First-principles data

With DFT-r2SCAN, we obtain for F at the Σ3 (112)[1-10] symmetric tilt grain boundary in fcc Rh (one solute atom per 0.71 nm²) (remark: not checked against measurements) an energy change on moving the solute from a substitutional site in bulk Rh to its most stable site on either fracture surface of -4.26 eV.